Calculated properties

According to r2SCANh, BMg₃N₃ (space group P4/mmm) has a magnetic moment per atom of 0.00 μB per atom.
According to r²SCAN, Cr₃Te₆Ti (space group P-31c) has a magnetic moment per atom of 1.00 μB per atom.
At the r2SCAN+U level, AlMoO₉P₂ (space group P4/ncc) shows a magnetic moment per atom of 0.00 μB per atom.
At the HSEsol level, CsHgSb (space group P6₃/mmc) shows a magnetic moment per atom of 0.00 μB per atom.
At the r²SCAN level, AlSiU (space group I4₁md) shows a magnetic moment per atom of 0.00 μB per atom.
At the GGA-PBE level, CsO₂Y (space group R-3m) shows a magnetic moment per atom of 0.00 μB per atom.
According to r2SCAN+rVV10, LaNdSSi (space group I-4m2) (remark: 4f moments left out) has a magnetic moment per atom of 0.00 μB per atom.
According to r²SCAN, CaMnOsGe2 (space group I-4m2) has a magnetic moment per atom of 0.60 μB per atom.
At the GGA-PBE level, AgRb (space group Pm-3m) shows a magnetic moment per atom of 0.00 μB per atom.
At the r²SCAN level, SrCaSi (space group Pnma) shows a magnetic moment per atom of 0.00 μB per atom.
According to r²SCAN, AuNa₃Nb₂O₄ (space group R-3m) has a magnetic moment per atom of 0.00 μB per atom.
According to HSEsol, K₂LiP₂Y (space group Ibam) has a magnetic moment per atom of 0.00 μB per atom.
According to r2SCAN+rVV10, AcAs₂Ru₂ (space group I4/mmm) has a magnetic moment per atom of 0.00 μB per atom.
According to GGA-PBE, Ir₂RuSn₂Zr₂ (space group P-4m2) has a magnetic moment per atom of 0.00 μB per atom.
At the GGA-PBE level, SrPd2Tl (space group P63/mmc) shows a magnetic moment per atom of 0.00 μB per atom.
According to r²SCAN, AlLa₄Mg₃ (space group Im-3m) has a magnetic moment per atom of 0.00 μB per atom.
According to r²SCAN, Eu₃Ga₂P₄ (space group C2/c) has a magnetic moment per atom of 2.33 μB per atom.
According to r2SCAN+rVV10, Bi₃Gd₄ (space group I-43d) has a magnetic moment per atom of 4.26 μB per atom.
At the r²SCAN level, Na4CuCoS4 (space group I222) shows a magnetic moment per atom of 0.00 μB per atom.
According to HSE, AsCaK (space group P4/nmm) has a magnetic moment per atom of 0.00 μB per atom.
According to r2SCAN+rVV10, HgIBr (space group C2/m) has a magnetic moment per atom of 0.00 μB per atom.
At the r²SCAN level, CoMn₄NiPt₂ (space group P4/mmm) shows a magnetic moment per atom of 2.37 μB per atom.
According to r2SCAN+rVV10, Ba₃I₃Sb (space group I4₁32) has a magnetic moment per atom of 0.00 μB per atom.
According to GGA-PBE, GaSi2Se (space group P-3m1) has a magnetic moment per atom of 0.00 μB per atom.